Simulation summary

Fe2ZnAl (I-4m2), (100) surface, 7.2 Å film; vdW-DF2; average DOS within approximately ±0.2 eV of the Fermi level 0.719 states/eV per atom; DOS spin polarization near EF -50.40 %; highest spin moment of any atom 2.543 Bohr magnetons